Within rev-vdW-DF2//r2SCAN+rVV10, the reaction Al(CF3COO)* + 2 F* → Al vacancy + AlF2(CF3COO)(g) at a top Al atom (originally bonded to 5 F) on α-AlF₃(011̄2) at its fivefold-coordinated site (lateral cell area of 1.92 nm²) (remark: not checked against measurements) is found to have an energy required for desorption of the etch product of 5.51 eV. An O atom (neighbours Ga at 1.98 Å (which has 4 O), In at 2.05 Å (4 O), In at 2.06 Å (5 O), Zn at 2.11 Å (4 O); 1.87 Å from the defect) at an O vacancy (charge +2; the missing O was bonded to 3 In and 1 Zn; nearest metals Zn at 2.1 Å, In at 2.3 Å, In at 2.4 Å, In at 2.6 Å and Ga at 3.8 Å) in amorphous In-Ga-Zn oxide (In:Ga:Zn = 3:1:1) was studied in r2SCAN with half a core hole (remark: such values missed their lab check; a learned potential made the glass), where its O K-edge onset energy relative to that of the same atom in the defect-free cell equals 0.29 eV and its O K-edge XAS centroid shift vs. the same atom in the defect-free structure equals -0.07 eV. Within rev-vdW-DF2 on r2SCAN+rVV10 geometries, the reaction Ga-O + CH3OH → Ga-OCH3 + H-O of one molecule with one Ga-O bond in InGaZnO₄ in the amorphous state (breaking one 1.84 Å bond picked to give a low-energy product, where the target Ga has 4 bonds to O and the outgoing O has 2 to Ga and 1 to Zn, the breaking one meeting the others at 111° and 123°) (remark: barely checked against measurements; a learned potential made the glass; other bonds change too; probably about 0.2 eV too low, to judge by coupled cluster on molecules; the search is unsure in glasses with a metal; includes the molecule's move from another atom, where it may react more easily) is found to have a ΔE‡ relative to the molecule's lowest minimum beside the bond of 0.72 eV. Within PBEsol ΔSCF on r2SCAN+rVV10 geometries, an O atom (in C11H19O2; bonded to C, and to Zr of the surface; accepting an H bond from O; one of 2 alike) of reacted 2,2,6,6-tetramethyl-3,5-heptanedione (enol) (split into C11H19O2 (on Zr) and H (on O)) on hydroxylated (1̄11) face of monoclinic-phase ZrO₂ bearing 4.5 bridging OH groups per square nanometer (coverage 0.56 × 10¹⁴ cm⁻²) (remark: its lab check passed, but had no case like this; other products may be lower) is found to have a binding energy Eb of the oxygen 1s level with respect to the vacuum level of the surface without adsorbates (calibrated to one measured line) of 536.39 eV and an O 1s binding energy shift relative to the substrate peak of 1.56 eV. An O atom (neighbours Ga at 1.84 Å (which has 4 O), Ga at 1.89 Å (4 O), Ga at 1.92 Å (4 O); 2.33 Å from the defect) at an O vacancy (charge +2; the missing O was bonded to 3 Ga; nearest metals Ga at 1.9 Å, Ga at 2.2 Å, Ga at 2.3 Å, Ga at 3.0 Å and Ga at 3.5 Å) in amorphous Ga-Zn oxide (Ga:Zn = 5:1) was studied in HSE06 ΔSCF on r2SCAN geometries (remark: not checked against measurements; a learned potential made the glass; without the cell's charged background, about 0.2 eV higher per unit of positive charge), where its O 1s core-level binding energy shift relative to the O average in the defect-free film equals 0.89 eV. Within transition-state theory on RPBE with PBEsol's prefactor, a single Sn adatom at a B step (with a triangular microfacet) of Pt(111) (remark: the same calculation in r2SCAN+rVV10 missed its lab check on barriers) is found to have a per-path rate constant for adatom hopping on the terrace at 25 °C of 9.2e+08 s⁻¹, a per-path rate constant for adatom hopping on the terrace at 100 °C of 4.2e+09 s⁻¹, a per-path rate constant for adatom hopping on the terrace at 250 °C of 2.4e+10 s⁻¹ and a per-path rate constant for adatom hopping on the terrace at 400 °C of 6.3e+10 s⁻¹. Within DD-PBE0 on HSE06 geometries, Sr on Hf's site in HfO2 (Pca21) (charge -1, spin 1/2, about C1 symmetry, nucleus: Hf with 7 O at 2.02 to 2.24 Å, 2.08 Å from the atom with the most spin) (remark: this charge is never the stable one; the electron may be partly the host's own) is found to have an atomic spin population (Voronoi partitioning) of -0.013 electrons. Within DFT-r2SCAN, Si on C's site near the interface of nitrided SiO2 on the polar faces of 4H-SiC (6.4 Å into the 4H-SiC from interface 1, the Si face, (0001), of 4H-SiC against nitrided SiO2, at a site bonded to 4 Si) (remark: one site in one model; the same calculation in HSE06 missed its lab check) is found to have a trap energy ET − EV for the +1/0 transition, with EV of 4H-SiC of 0.16 eV. the cross-layer V_S–F_S complex in freestanding single-layer 2H-WS₂ was studied in DFT-HSE06 (remark: the same atoms are lower as another defect; such values missed their lab check), where its (0/+) defect level above the top of the valence band equals 0.93 eV, its (0/+) defect level below the bottom of the conduction band equals 1.43 eV, its vacuum-aligned ε(+1/0) equals -5.18 eV, its (-/0) defect level above the top of the valence band equals 2.06 eV, its (-/0) defect level below the bottom of the conduction band equals 0.30 eV and its vacuum-aligned ε(0/-1) equals -4.05 eV. Within ωB97M-V//r2SCAN+rVV10, the ligand transfer F* + SiHCl(CH3)2 → Cl* + SiHF(CH3)2, which hands Cl to a top Ca atom (originally bonded to 7 F) on (111) CaF₂ surface (lateral cell area of 1.52 nm²) (remark: r2SCAN+rVV10 missed its lab check on barriers; a barrierless path may exist; a lower path may exist) is found to have an Ea from the adsorbed state of 0.61 eV, a transition state energy with respect to the separated reactants of 0.20 eV, a reverse barrier from the adsorbed products of 1.23 eV and an overall barrier including desorption (largest rise from any state to a later one) of 0.61 eV. Within DFT-r2SCAN, interstitial H near the interface of HfO2 on Ga-terminated GaAs(001) (5.4 Å into the GaAs from interface 2, the lower cation-terminated (001) face of GaAs against HfO2, bonded to 1 As + 1 Ga at charge +1, bonded to 1 Ga at charge -1) (remark: one site in one model; its depth differs with its charge; the same calculation in HSE06 missed its lab check) is found to have a thermodynamic charge transition level ε(+1/-1) referenced to the GaAs valence band maximum of 0.61 eV. Within DFT-r2SCAN, brittle cleavage parallel to the (100) crystallographic plane of intermetallic NiGa (Pm3̄m, no. 221) (cleaved between atomic layers 1.44 Å apart, one surface Ga-terminated and the other Ni-terminated) (remark: r2SCAN probably overstates the clean faces' magnetism) is found to have a decohesion stress at 1.05 Å opening without atomic relaxation of 21.9 GPa, a decohesion stress at 1.4 Å opening without atomic relaxation of 17.7 GPa, a decohesion stress at 1.9 Å opening without atomic relaxation of 11.4 GPa, a decohesion stress at 2.6 Å opening without atomic relaxation of 4.89 GPa and a decohesion stress at 3.6 Å opening without atomic relaxation of 1.20 GPa.